First-principles data

* fcc Rh Σ9 (221)[1-10] symmetrical tilt grain boundary with P impurity, substitutional at a Rh site 0.6 Å from the GB plane, one solute per 0.87 nm²: r2SCAN (remark: this method missed its lab check) impurity segregation energy with respect to the substitutional position in bulk Rh (negative = attractive) -1.19 eV
* silicon at the coincidence-lattice interface of rhodium (111) with the titanium-terminated (111) face of TiN, 1.00 nm² of interface per solute atom, surface cell ratio 16:13, relative rotation 13.9°, residual TiN strain -0.4% / -0.4%: PBEsol (remark: not checked against measurements; an idealized interface, with no sites tried inside the TiN) lowest segregation energy, referenced to a substitutional site in bulk Rh (negative values favour segregation) 0.00 eV
* W at the Rh/SiO2 coincidence phase boundary, (111) plane of Rh against the O-terminated (0001) plane of α-quartz SiO2, 0.81 nm² of interface per solute atom, surface cell ratio 13:4, relative rotation 13.9°, residual SiO2 strain -1.5% / -1.5%: PBEsol (remark: not checked against measurements; an idealized interface, with no sites tried inside the SiO2) lowest segregation energy, referenced to a substitutional site in bulk Rh (negative values favour segregation) -1.10 eV
* P at the Rh(111)/N-terminated wurtzite AlN(000-1) coincidence interface, 0.75 nm² of interface per solute atom, surface cell ratio 4:3, relative rotation 30°, residual AlN strain -0.1% / -0.1%: RPBE (remark: not checked against measurements; an idealized interface, with no sites tried inside the AlN) lowest segregation energy, referenced to a substitutional site in bulk Rh (negative values favour segregation) -1.64 eV
* Ti at the coincidence interface of Rh(111) with Si-terminated 3C-SiC(111), substituting on the most compressed Rh site, one solute atom per 0.75 nm², matched at 4:3 surface cells, rotated by 30°, SiC strained by 0.7% and 0.7%: r2SCAN (remark: not checked against measurements; an idealized interface, with no sites tried inside the SiC) impurity segregation energy with respect to the substitutional position in bulk Rh (negative = attractive) -0.05 eV
* S at the Rh(111)/Ti(0001) coincidence interface, substituting on the most compressed Rh site, one solute atom per 1.00 nm², matched at 16:13 surface cells, rotated by 13.9°, Ti strained by 1.6% and 1.6%: r2SCAN (remark: not checked against measurements; an idealized interface, with no sites tried inside the Ti; a lower, rearranged form isn't counted) impurity segregation energy with respect to the substitutional position in bulk Rh (negative = attractive) -0.35 eV
* Mo segregant at the Al-terminated Rh(111)/α-Al2O3(0001) coincidence interface, solute replacing the most open Rh atom, one per 0.75 nm², 3:1 surface-cell coincidence, 30° rotation, strain on Al2O3 -2.2% and -2.2%: r2SCAN (remark: not checked against measurements; an idealized interface, with no sites tried inside the Al2O3; the cell's two interfaces act on each other across the thin layer; the host has moments that may be an artifact) impurity segregation energy with respect to the substitutional position in bulk Rh (negative = attractive) -0.22 eV
* sulfur at the coincidence-lattice interface of rhodium (111) with the (0001) face of β-phase Si3N4, 1.56 nm² of interface per solute atom, surface cell ratio 25:3, relative rotation 30°, residual Si3N4 strain 2% / 2%: PBEsol (remark: not checked against measurements; an idealized interface, with no sites tried inside the Si3N4) lowest segregation energy, referenced to a substitutional site in bulk Rh (negative values favour segregation) -2.10 eV
* Cl at the coincidence interface of Rh(111) with N-terminated WC-type TaN(0001), substituting for Rh 0.8 Å from the interface plane, one solute atom per 1.00 nm², matched at 16:13 surface cells, rotated by 13.9°, TaN strained by 1.5% and 1.5%: r2SCAN (remark: not checked against measurements; an idealized interface, with no sites tried inside the TaN) impurity segregation energy with respect to the substitutional position in bulk Rh (negative = attractive) -1.23 eV
* fluorine at the coincidence interface joining Rh(111) to a graphene bilayer, substituting for Rh 0.7 Å from the interface plane, one solute atom per 0.81 nm², matched at 13:16 surface cells, rotated by 13.9°, graphene strained by -1.6% and -1.6%: r2SCAN+rVV10 (remark: not checked against measurements; an idealized interface, with no sites tried inside the graphene; the solute relaxes over 1 Å off that site) impurity segregation energy with respect to the substitutional position in bulk Rh (negative = attractive) -2.47 eV